DFT results

ordered AgTe$_{0.5}$SeS$_{0.5}$ [Cc] | HSEsol | volume per atom: 24.5 Å^3/atom